Computed values

Q: What does r2SCAN meta-GGA give for Ni2ZrSb in No. 194?
A: The mean Bader basin volume (Ni) is 14.1 Å³, the mean Bader basin volume (Zr) is 13.8 Å³ and the mean Bader basin volume (Sb) is 21.3 Å³.

Q: What does r2SCAN meta-GGA give for Hf2CuIn in No. 139?
A: The mean Bader basin volume (Hf) is 18.7 Å³, the mean Bader basin volume (Cu) is 16.0 Å³ and the mean Bader basin volume (In) is 22.1 Å³.

Q: What does r2SCAN meta-GGA give for BaCaSn2O6 in No. 31?
A: The mean Bader basin volume (Ba) is 20.7 Å³, the mean Bader basin volume (Ca) is 12.4 Å³, the mean Bader basin volume (Sn) is 9.8 Å³ and the mean Bader basin volume (O) is 13.5 Å³.

Task: estimate the r2SCAN+rVV10 result for Y4GaGeTe2 in P2/m.
Answer: mean Bader basin volume (Y) 16.9 Å³, mean Bader basin volume (Ga) 35.3 Å³, mean Bader basin volume (Ge) 35.9 Å³ and mean Bader basin volume (Te) 40.0 Å³

Q: What does r2SCAN meta-GGA give for KRhAs2O7 in No. 2?
A: The mean Bader basin volume (K) is 20.2 Å³, the mean Bader basin volume (Rh) is 11.7 Å³, the mean Bader basin volume (As) is 8.1 Å³ and the mean Bader basin volume (O) is 15.0 Å³.

Q: What does r2SCAN meta-GGA give for BaIrTeO6 in No. 149?
A: The mean Bader basin volume (Ba) is 26.1 Å³, the mean Bader basin volume (Ir) is 12.7 Å³, the mean Bader basin volume (Te) is 9.2 Å³ and the mean Bader basin volume (O) is 15.2 Å³.

Task: estimate the r2SCAN meta-GGA result for Y3Ni2Ge2 in No. 71.
Answer: mean Bader basin volume (Y) 16.5 Å³, mean Bader basin volume (Ni) 18.8 Å³ and mean Bader basin volume (Ge) 28.5 Å³

Q: What does r2SCAN meta-GGA give for Y2Sc3Se6 in No. 12?
A: The mean Bader basin volume (Y) is 15.4 Å³, the mean Bader basin volume (Sc) is 11.4 Å³ and the mean Bader basin volume (Se) is 32.2 Å³.

Q: What does r2SCAN+U give for Mn2Sn(PO4)3 in No. 167?
A: The mean Bader basin volume (Mn) is 9.0 Å³, the mean Bader basin volume (Sn) is 11.1 Å³, the mean Bader basin volume (P) is 2.9 Å³ and the mean Bader basin volume (O) is 15.2 Å³.

Task: estimate the r2SCAN meta-GGA result for Nb5Mo4Pt in No. 123.
Answer: mean Bader basin volume (Nb) 14.7 Å³, mean Bader basin volume (Mo) 18.2 Å³ and mean Bader basin volume (Pt) 21.1 Å³

Task: estimate the r2SCAN meta-GGA result for YAg2IO6 in R-3.
Answer: mean Bader basin volume (Ag) 17.6 Å³, mean Bader basin volume (Y) 12.2 Å³, mean Bader basin volume (I) 8.2 Å³ and mean Bader basin volume (O) 12.4 Å³

Task: estimate the r2SCAN meta-GGA result for La2PdCu3Zn4 in No. 115.
Answer: mean Bader basin volume (La) 22.4 Å³, mean Bader basin volume (Pd) 21.1 Å³, mean Bader basin volume (Cu) 17.5 Å³ and mean Bader basin volume (Zn) 16.5 Å³

Q: What does r2SCAN+rVV10 give for USe2Br2 in No. 12?
A: The mean Bader basin volume (U) is 19.6 Å³, the mean Bader basin volume (Se) is 32.0 Å³ and the mean Bader basin volume (Br) is 34.6 Å³.

Q: What does r2SCAN meta-GGA give for VWPt14 in No. 123?
A: The mean Bader basin volume (V) is 8.9 Å³, the mean Bader basin volume (W) is 12.1 Å³ and the mean Bader basin volume (Pt) is 15.8 Å³.

Q: What does r2SCAN+rVV10 give for TlCaBiCl6 in No. 163?
A: The mean Bader basin volume (Tl) is 32.9 Å³, the mean Bader basin volume (Ca) is 13.2 Å³, the mean Bader basin volume (Bi) is 20.4 Å³ and the mean Bader basin volume (Cl) is 35.4 Å³.

Q: What does r2SCAN meta-GGA give for Ba5PdAu4 in No. 123?
A: The mean Bader basin volume (Ba) is 27.1 Å³, the mean Bader basin volume (Pd) is 32.8 Å³ and the mean Bader basin volume (Au) is 35.6 Å³.

Q: What does r2SCAN+rVV10 give for Lu2O2ICl in No. 12?
A: The mean Bader basin volume (Lu) is 12.9 Å³, the mean Bader basin volume (O) is 13.0 Å³, the mean Bader basin volume (I) is 46.1 Å³ and the mean Bader basin volume (Cl) is 34.7 Å³.

Task: estimate the r2SCAN meta-GGA result for La3CoAg2 in Cmmm.
Answer: mean Bader basin volume (La) 26.2 Å³, mean Bader basin volume (Co) 23.1 Å³ and mean Bader basin volume (Ag) 29.0 Å³

Task: estimate the r2SCAN meta-GGA result for Rb2Sc2In2O7 in No. 162.
Answer: mean Bader basin volume (Rb) 22.7 Å³, mean Bader basin volume (Sc) 8.4 Å³, mean Bader basin volume (In) 14.1 Å³ and mean Bader basin volume (O) 15.1 Å³

Q: What does r2SCAN+rVV10 give for Ca6SbAs3 in Cmc21?
A: The mean Bader basin volume (Ca) is 16.2 Å³, the mean Bader basin volume (Sb) is 60.6 Å³ and the mean Bader basin volume (As) is 48.8 Å³.

Task: estimate the r2SCAN meta-GGA result for Y2Mg3In4 in No. 64.
Answer: mean Bader basin volume (Y) 19.8 Å³, mean Bader basin volume (Mg) 8.1 Å³ and mean Bader basin volume (In) 39.2 Å³

Q: What does r2SCAN meta-GGA give for BaCu3In3 in Pmmn?
A: The mean Bader basin volume (Ba) is 25.6 Å³, the mean Bader basin volume (Cu) is 17.8 Å³ and the mean Bader basin volume (In) is 23.2 Å³.

Task: estimate the r2SCAN meta-GGA result for Sr2FeN2 in P-1.
Answer: mean Bader basin volume (Sr) 19.1 Å³, mean Bader basin volume (Fe) 17.6 Å³ and mean Bader basin volume (N) 18.4 Å³

Q: What does r2SCAN meta-GGA give for tetragonal Mo2B?
A: The mean Bader basin volume (Mo) is 13.5 Å³ and the mean Bader basin volume (B) is 9.3 Å³.